DFT results

* C10H8N6 (P2_1/c): r2SCAN+rVV10 c-axis hole mass m_h,c 1.8 m_e, hole effective mass along the b axis 3.0 m_e
* type III KGdP4O12: r²SCAN hole effective mass along the b axis 3.1 m_e, effective mass of holes in a direction inclined at 13° to [10−1] 6.7 m_e, effective mass of holes in a direction inclined at 18° to [101] 26 m_e
* C2H10AlN (P2_1/c): r2SCAN+rVV10 valence-band hole effective mass at an angle of 17° to c 2.1 m_e, hole effective mass along the b axis 3.1 m_e, hole eff. mass (17° from bc-plane normal) 8.0 m_e
* Mg2InSbO6 (R3): r²SCAN in-plane (ab) hole effective mass 4.9 m_e, c-axis hole mass m_h,c 3.0 m_e
* C9H12O3S (P2_1): r2SCAN+rVV10 hole effective mass along the b axis 5.4 m_e, c-axis hole mass m_h,c 43 m_e
* CrSeS (P6_3mc): r2SCAN+rVV10 in-plane (ab) hole effective mass 3.4 m_e, c-axis hole mass m_h,c 0.95 m_e
* Tl2CaP2O6 (R-3m): r²SCAN in-plane (ab) hole effective mass 2.4 m_e, c-axis hole mass m_h,c 0.53 m_e
* C9H14N2O2S2 (P-1): r2SCAN+rVV10 effective mass of holes in a direction inclined at 8° to [1−10] 27 m_e
* C7H16N2O4S (P-1): r2SCAN+rVV10 effective mass of holes in a direction inclined at 2° to [1−10] 1.4 m_e, effective mass of holes in a direction inclined at 20° to [110] 41 m_e
* Fe3(P2O7)2 (P1): r2SCAN+U [10−1] hole mass 14 m_e
* BaAs2Te2Se6 (P-1): r2SCAN+rVV10 effective mass of holes in a direction inclined at 3° to [011] 0.26 m_e, effective mass of holes in a direction inclined at 14° to [11−1] 0.95 m_e, effective mass of holes in a direction inclined at 23° to [1−10] 2.9 m_e
* YHfCoAs2 (P6_3mc): r²SCAN in-plane (ab) hole effective mass 0.43 m_e, c-axis hole mass m_h,c 0.46 m_e
* RbNa2PmI6 (R3): r2SCAN+rVV10 in-plane (ab) hole effective mass 5.8 m_e, c-axis hole mass m_h,c 6.7 m_e
* Li4PdCrO6 (C2): r²SCAN effective mass of holes in a direction inclined at 14° to [10−1] 4.1 m_e, effective mass of holes in a direction inclined at 14° to [101] 6.5 m_e, hole effective mass along the b axis 13 m_e
* C8H16LiNO (P-1): r2SCAN+rVV10 hole eff. mass (3° from bc-plane normal) 2.5 m_e, effective mass of holes in a direction inclined at 11° to [011] 8.1 m_e, effective mass of holes in a direction inclined at 15° to [01−1] 46 m_e
* Na2CdGe2S6 (Cc): r²SCAN c-axis hole mass m_h,c 1.2 m_e, hole effective mass along the b axis 1.6 m_e, hole effective mass along a* 3.7 m_e
* BaGeO2S (Cmcm): r²SCAN hole effective mass along the b axis 1.4 m_e, c-axis hole mass m_h,c 1.6 m_e, hole effective mass along a 1.7 m_e
* Ag2Cr2PS6 (C2/m): r²SCAN hole effective mass along the b axis 0.78 m_e, hole effective mass along a 1.4 m_e, c-axis hole mass m_h,c 41 m_e
* PmZnSbO (P4/nmm): r²SCAN in-plane (ab) hole effective mass 0.24 m_e, c-axis hole mass m_h,c 1.9 m_e
* Rb3CuBr5 (Ibam): r2SCAN+rVV10 hole effective mass along the b axis 2.0 m_e, c-axis hole mass m_h,c 2.4 m_e, hole effective mass along a 23 m_e
* BaLaCuRuO6 (P1): r²SCAN m_h at 6° to the (001) plane normal 1.1 m_e, effective mass of holes in a direction inclined at 6° to [110] 8.3 m_e, effective mass of holes in a direction inclined at 7° to [1−10] 12 m_e
* RbCdScS3 (P2_1/m): r2SCAN+rVV10 effective mass of holes in a direction inclined at 10° to [101] 0.93 m_e, hole effective mass along the b axis 1.1 m_e, effective mass of holes in a direction inclined at 2° to [10−1] 4.0 m_e
* CsLiMnTe2 (I-4m2): r2SCAN+rVV10 in-plane (ab) hole effective mass 1.3 m_e, c-axis hole mass m_h,c 0.52 m_e
* NaTlOsCl6 (C2): r2SCAN+rVV10 hole eff. mass (7° from bc-plane normal) 2.3 m_e, valence-band hole effective mass at an angle of 7° to c 7.2 m_e, hole effective mass along the b axis 8.5 m_e